Simulation summary

## Cu<sub>2</sub>Al<sub>2</sub>TeS<sub>3</sub> (#5), Al-on-Cu antisite defect, under the most favorable growth conditions for the defect
r²SCAN with HSE06 band edges results
remark: further charges may be stable
formation energy with the Fermi level at midgap: 1.57 eV